(100) silicon substrate, originally bare with buckled dimers in a p(2×2) pattern, that has taken up 0.8 × 10¹⁴ HBr/cm², recoil ejection of Br from the surface, outward normal impulse on an outermost bromine atom bound to 1 surface silicon atom, 1.18 nm² simulation cell at 0 K by r²SCAN+rVV10 on r²SCAN geometries (remark: the same calculation in r2SCAN missed its lab check on differences between elements' cohesive energies) → neutral Br removal energy at frozen geometry 3.75 eV
Si0.5Ge0.5(100)-(2×1), with one Cl on each dimer atom, recoil ejection of SiCl from the surface, kick along the outward normal to the group SiCl as a whole, which has 1 Si-Si and 2 Si-Ge bonds to the surface and whose Si lies 2.05 Å below the highest atom, 1.22 nm² cell at 0 K by r²SCAN+rVV10 on r²SCAN geometries (remark: not checked against measurements) → frozen-fragment dissociation energy for loss of neutral SiCl 6.05 eV
β-Si3N4(0001) with 6.0 NH2 and 6.0 NH per nm², recoil ejection of Si(NH2) from the surface, kick along the outward normal to the group Si(NH2) as a whole, which has 3 Si-N bonds to the surface and whose Si lies 2.27 Å below the highest atom, 1.50 nm² cell at 0 K by PBEsol on r²SCAN geometries (remark: not checked against measurements) → frozen-fragment dissociation energy for loss of neutral Si(NH2) 12.95 eV
amorphous SiO2 (1.4 free OH nm⁻²), recoil ejection of H from the surface, outward normal impulse on an outermost hydrogen atom bound to 1 surface oxygen atom, 1.45 nm² simulation cell at 0 K by PBEsol on r²SCAN geometries (remark: not checked against measurements; a learned potential made the glass) → neutral H removal energy at frozen geometry 5.62 eV